{"compound": "CeNb2Sb4", "space_group": "No. 123", "method": "r2SCAN+rVV10", "cell volume per atom [Å³ per atom]": 25.7}
{"compound": "Nd2Mn2AlGeSi2", "space_group": "Amm2", "method": "r2SCAN meta-GGA", "B0 [GPa]": 86}
{"compound": "Sr2GaSnN3", "space_group": "No. 14", "method": "r2SCAN meta-GGA", "net magnetic moment μ [μB/atom]": 0.00}
{"compound": "PbAlF7", "space_group": "No. 4", "method": "r2SCAN meta-GGA", "crystal density [g cm⁻³]": 5.64, "energy above the lowest-energy combination of other phases [meV/atom]": 41, "E_coh [eV per atom]": 4.22}
{"compound": "Cr2SnSe5", "space_group": "No. 11", "method": "r2SCAN+rVV10", "calculated bandgap [eV]": 0.00}
{"compound": "Mn2ZnGa", "space_group": "No. 123", "method": "r2SCAN meta-GGA", "net magnetic moment μ [μB/atom]": 0.00}
{"compound": "NiB4N4", "space_group": "Pmm2", "method": "r2SCAN meta-GGA", "cell volume per atom [Å³ per atom]": 6.5}
{"compound": "Sb2SiS6", "space_group": "No. 15", "method": "r2SCAN meta-GGA", "crystal density [g cm⁻³]": 3.18, "energy above the lowest-energy combination of other phases [meV/atom]": -5, "E_coh [eV per atom]": 3.48}
{"compound": "Sr2Al2SiO7", "space_group": "No. 4", "method": "HSE06 hybrid DFT", "calculated bandgap [eV]": 5.98, "measured": "Sr2Al2SiO7 (tetragonal, P-421m): optical gap 5.72 eV (powder, host absorption edge, undoped, diffuse reflectance)"}
{"compound": "TiTcO4", "space_group": "No. 113", "method": "r2SCAN meta-GGA", "remark": "not an altermagnet", "current spin polarization P (maximized over direction) [%]": 0.00, "max. AM spin splitting [eV]": 0.00, "average altermagnetic spin splitting [eV]": 0.000}
{"compound": "AgHf2VO7", "space_group": "No. 147", "system": "no spin", "method": "r2SCAN+U", "calculated bandgap [eV]": 3.05}
{"compound": "Fe2W2O9", "space_group": "No. 167", "method": "r2SCAN+U", "crystal density [g cm⁻³]": 7.31, "energy above the lowest-energy combination of other phases [meV/atom]": 58}
{"compound": "Mg2Zr5O12", "space_group": "P-1", "method": "r2SCAN meta-GGA", "crystal density [g cm⁻³]": 5.20, "energy above the lowest-energy combination of other phases [meV/atom]": 44, "E_coh [eV per atom]": 7.01}
{"compound": "Hf2Te5", "space_group": "No. 166", "method": "r2SCAN+rVV10", "net magnetic moment μ [μB/atom]": 0.00}
{"compound": "AgTiNbO5", "space_group": "No. 8", "method": "r2SCAN meta-GGA", "net magnetic moment μ [μB/atom]": 0.00}
{"compound": "Y12Fe2Ru3Pb", "space_group": "No. 71", "system": "(100) surface plane", "method": "r2SCAN meta-GGA", "surface energy per unit area [J/m²]": 1.13}
{"compound": "CeVO4", "space_group": "C2/m", "method": "HSE06 hybrid DFT", "remark": "the magnetic order is undecided", "maximum local moment m_max [μB]": 0.70, "magnetisation μ0M [T]": 0.13, "energy advantage of parallel spin alignment over the best alternative arrangement [meV per magnetic atom]": 0.0}
{"compound": "V3Tc3MnRu", "space_group": "No. 160", "system": "(10-11) surface plane", "method": "r2SCAN+rVV10", "surface energy per unit area [J/m²]": 3.41}
{"compound": "Cs8HgTl4In6", "space_group": "No. 148", "system": "no spin", "method": "r2SCAN+rVV10", "cell volume per atom [Å³ per atom]": 44.8}
{"compound": "MgCN2", "space_group": "No. 122", "method": "r2SCAN+rVV10", "remark": "without LO-TO splitting", "ω_max(Γ) [cm-1]": 2123}
{"compound": "Na14LaTcSi4O20", "space_group": "No. 82", "method": "an optimally tuned hybrid (PBE-based, with a spin-orbit correction)", "min. direct gap minus Eg (optimally tuned hybrid DFT) [eV]": 0.00}
{"compound": "Nb4Mn2FeBe6", "space_group": "No. 166", "method": "r2SCAN meta-GGA", "maximum local moment m_max [μB]": 3.21, "magnetisation μ0M [T]": 0.00, "magnitude of the spin polarization at the Fermi level [%]": 0.00, "energy advantage of parallel spin alignment over the best alternative arrangement [meV per magnetic atom]": -111.6}
{"compound": "HgBeO2", "space_group": "No. 199", "method": "r2SCAN+rVV10", "crystal density [g cm⁻³]": 7.63, "energy above the lowest-energy combination of other phases [meV/atom]": 244, "E_coh [eV per atom]": 4.07}
{"compound": "Sn2MoTe5", "space_group": "P3", "method": "r2SCAN+rVV10", "calculated bandgap [eV]": 0.00}
{"compound": "W2SiO6", "space_group": "No. 8", "method": "r2SCAN+rVV10", "crystal density [g cm⁻³]": 7.73, "energy above the lowest-energy combination of other phases [meV/atom]": 64, "E_coh [eV per atom]": 6.69}
{"compound": "Ba2GeSiP4", "space_group": "No. 36", "method": "r2SCAN meta-GGA", "calculated bandgap [eV]": 0.57}
{"compound": "Mn2BiSb", "space_group": "No. 187", "method": "r2SCAN meta-GGA", "magnetisation μ_0M computed with the r²SCAN functional [T]": 0.98, "magnetocrystalline anisotropy field from self-consistent r2SCAN calculations [T]": 6.2, "upper bound on (BH)_max from self-consistent r2SCAN [kJ/m³]": 190}
{"compound": "Sr2CrRuO6", "space_group": "Cmc21", "method": "r2SCAN meta-GGA", "maximum local moment m_max [μB]": 2.03, "magnetisation μ0M [T]": 0.00}
{"compound": "LiV2S4", "space_group": "No. 164", "system": "no spin", "method": "r2SCAN meta-GGA", "formation energy from the elements [eV per atom]": -1.12}
{"compound": "La3Sc2AlO9", "space_group": "No. 2", "method": "r2SCAN meta-GGA", "net magnetic moment μ [μB/atom]": 0.00}
{"compound": "Bi2NiHfO6", "space_group": "No. 14", "method": "HSE06+D3", "maximum local moment m_max [μB]": 1.69, "magnetisation μ0M [T]": 0.00, "energy advantage of parallel spin alignment over the best alternative arrangement [meV per magnetic atom]": -43}
{"compound": "HfSiF8", "space_group": "R-3m", "method": "r2SCAN+rVV10", "net magnetic moment μ [μB/atom]": 0.00}